First-principles data

Calculations on the aqueous cleavage of the Si-Si bond of SiH2(OH)-Si(SiH3)(GeH3)2 (a cluster model of SiGe) by HF2⁻ (3 further explicit waters, etchant at 1 mol/L, associative path) with PBE0-D3(BJ)/SMD//B3LYP-D4 (remark: this method missed its lab check; the change with temperature is unreliable) yield a log10 of the Eyring rate per bond in s⁻¹ (80 °C, 1 mol/L of etchant) of 3.5.
With PBE0-D3(BJ)/SMD//B3LYP-D4, we obtain for the aqueous cleavage of the Sc-O bond of Sc(OH)F(H2O)-OSc(OH)2(H2O) (a cluster model of Sc2O3) by OH⁻ (3 further explicit waters, etchant at 1 mol/L, hydrolysis) (remark: this method missed its lab check; the change with temperature is unreliable; the metal has fewer neighbors than in many solids, so may react far more easily than its film; the metal may hold too few waters; ωB97M-V's barriers on metals are below measured ones; forms with a further bridge, which can be much lower, were left out) a log10 of the Eyring rate per bond in s⁻¹ (80 °C, 1 mol/L of etchant) of 7.1.
Calculations on HCl-induced Ge-Ge bond breaking in GeH₂(GeH₃)-GeH₃ (a germanium cluster model) in water (1 M pre-complexed etchant, +3 explicit H2O, direct reaction, no adduct formed) with PBE0-D3(BJ)/SMD//B3LYP-D4 (remark: this method missed its lab check; the change with temperature is unreliable; ωB97M-V's barriers for Ge and SiGe are far above those from measured etch rates) yield a log10 of the Eyring rate per bond in s⁻¹ (80 °C, 1 mol/L of preassociated etchant) of -9.6.
Calculations on Si-O bond breaking by acid hydrolysis (H₃O⁺, aqueous) in the SiF₃-OSiH₃ cluster model of SiO₂ (associative pathway, 3 additional explicit waters, etchant concentration 1 mol/L) with DLPNO-CCSD(T)/CBS//B3LYP-D4 plus ωB97M-V/SMD solvation (remark: this method missed its lab check; the change with temperature is unreliable; probably too high, as the hydronium must stay beside the bond) yield a log10 of the Eyring rate per bond in s⁻¹ (80 °C, 1 mol/L of etchant) of -0.9 and a log10 of the Eyring rate per bond in s⁻¹ (160 °C, 1 mol/L of etchant) of -0.4.
With LC-ωPBE-D3(BJ)/SMD//B3LYP-D4, we obtain for Si-O scission by HF with HCl (aqueous, SiO₂ modeled as the cluster SiF₃-OSiH₃) (associative route in 1 M pre-associated etchant with 3 extra explicit solvent waters) (remark: this method missed its lab check; the change with temperature is unreliable) a log10 of the Eyring rate per bond in s⁻¹ (80 °C, 1 mol/L of preassociated etchant) of 4.7.
With ωB97M-V/C-PCM//B3LYP-D4, we obtain for the cleavage of the Si–H bond in the SiGe cluster model Si(GeH₃)(SiH₃)₂-H by aqueous F⁻ (associative pathway, 3 additional explicit waters, etchant concentration 1 mol/L) (remark: this method missed its lab check; the change with temperature is unreliable) a log10 of the Eyring rate per bond in s⁻¹ (80 °C, 1 mol/L of etchant) of -7.9.
With LC-ωPBE-D3(BJ)/SMD//B3LYP-D4, we obtain for Si-O bond breaking by H₃PO₄(aq) plus H₃O⁺(aq) in SiO₂ modeled as a SiF₃-OSiH₃ cluster (associative route in 1 M pre-associated etchant with 3 extra explicit solvent waters) (remark: this method missed its lab check; the change with temperature is unreliable; rough, as its top isn't a saddle) a log10 of the Eyring rate per bond in s⁻¹ (80 °C, 1 mol/L of preassociated etchant) of 4.3 and a log10 of the Eyring rate per bond in s⁻¹ (160 °C, 1 mol/L of preassociated etchant) of 4.2.
With PBE0-D3(BJ)/SMD//B3LYP-D4, we obtain for the Si–O bond-breaking reaction in the etching of SiO₂ by aqueous OH⁻ with N(CH₃)₄⁺, modeled by the SiF₃-OSi(OH)₃ cluster (associative route in 1 M pre-associated etchant with 3 extra explicit solvent waters) (remark: this method missed its lab check; the change with temperature is unreliable) a log10 of the Eyring rate per bond in s⁻¹ (80 °C, 1 mol/L of preassociated etchant) of 2.5.
With PBE0-D3(BJ)/SMD//B3LYP-D4, we obtain for the breaking of the Ga-O bond in [Ga(OH)₃-OSi(OH)₃]⁻ (a model cluster for gallium silicate) by HF in aqueous solution (3 added explicit waters, c(etchant) = 1 mol/L, via initial addition of the new group to the metal) (remark: this method missed its lab check; the change with temperature is unreliable; the metal has fewer neighbors than in many solids, so may react far more easily than its film; the metal may hold too few waters; ωB97M-V's barriers on metals are below measured ones; forms with a further bridge, which can be much lower, were left out) a log10 of the Eyring rate per bond in s⁻¹ (80 °C, 1 mol/L of etchant) of 4.3.
With PBE0-D3(BJ)/SMD//B3LYP-D4, we obtain for the aqueous Si(OSiH₃)₃-OH + HCl reaction (Si–O cleavage, SiO₂ cluster model) (1 M pre-complexed etchant, +3 explicit H2O, direct reaction, no adduct formed) (remark: this method missed its lab check; the change with temperature is unreliable) a log10 of the Eyring rate per bond in s⁻¹ (80 °C, 1 mol/L of preassociated etchant) of -1.4.
Calculations on the aqueous cleavage of the Si-Si bond of SiH2-SiH2 in the ring SiH2(SiH2)3 (a cluster model of amorphous silicon) by water (direct reaction in pure water with 3 more waters included explicitly, no intermediate adduct) with r2SCAN-D4/SMD//B3LYP-D4 (remark: this method missed its lab check; the change with temperature is unreliable) yield a log10 of the Eyring rate per bond in s⁻¹ (80 °C, in pure water) of -1.5 and a log10 of the Eyring rate per bond in s⁻¹ (160 °C, in pure water) of -0.1.
Calculations on the aqueous-phase peracetic acid oxidation of the Ge-Si bond in a GeH(SiH₃)(OH)-SiH₃ cluster representing SiGe (reactants plus 3 explicit H2O, etchant conc. 1 M, multistep oxidative route) with PBE0-D3(BJ)/SMD//B3LYP-D4 (remark: this method missed its lab check; the change with temperature is unreliable; ωB97M-V's barriers for Ge and SiGe are far above those from measured etch rates) yield a log10 of the Eyring rate per bond in s⁻¹ (80 °C, 1 mol/L of etchant) of 0.5.
Calculations on F⁻ attack on the germanium model cluster GeHF₂-GeH₃ with Ge–Ge bond rupture in aqueous solution (associative pathway, 3 additional explicit waters, etchant concentration 1 mol/L) with ωB97M-V/C-PCM//B3LYP-D4 (remark: this method missed its lab check; the change with temperature is unreliable; B3LYP-D4 and ωB97M-V disagree, so the saddle may be misplaced; ωB97M-V's barriers for Ge and SiGe are far above those from measured etch rates) yield a log10 of the Eyring rate per bond in s⁻¹ (80 °C, 1 mol/L of etchant) of -4.4.
With LC-ωPBE-D3(BJ)/SMD//B3LYP-D4, we obtain for the rupture of the B–O bond of B(OH)₂-OSi(OH)₃ (a molecular model of borosilicate glass) by the OH⁻ anion in water (associative pathway, 3 additional explicit waters, etchant concentration 1 mol/L) (remark: this method missed its lab check; the change with temperature is unreliable) a log10 of the Eyring rate per bond in s⁻¹ (80 °C, 1 mol/L of etchant) of 5.5.
Calculations on the aqueous cleavage of the Si-N bond of Si(NH2)2F-NHSiH3 (a cluster model of silicon nitride) by HCl (3 further explicit waters, etchant at 1 mol/L, its parts already together, associative path) with PBE0-D3(BJ)/SMD//B3LYP-D4 (remark: this method missed its lab check; the change with temperature is unreliable; probably overstates the barrier, as another protonated group would leave first; ωB97M-V's Si-N barriers are far below those from measured etch rates) yield a log10 of the Eyring rate per bond in s⁻¹ (80 °C, 1 mol/L of preassociated etchant) of -3.8.
Calculations on the aqueous cleavage of the Si-N bond of Si(NHSiH3)(NH2)2-NHSiH3 (a cluster model of silicon nitride) by acid hydrolysis with H3O⁺ (3 further explicit waters, etchant at 1 mol/L, associative path) with LC-ωPBE-D3(BJ)/SMD//B3LYP-D4 (remark: this method missed its lab check; the change with temperature is unreliable; probably overstates the barrier, as another protonated group would leave first; ωB97M-V's Si-N barriers are far below those from measured etch rates) yield a log10 of the Eyring rate per bond in s⁻¹ (80 °C, 1 mol/L of etchant) of 2.6 and a log10 of the Eyring rate per bond in s⁻¹ (160 °C, 1 mol/L of etchant) of 4.2.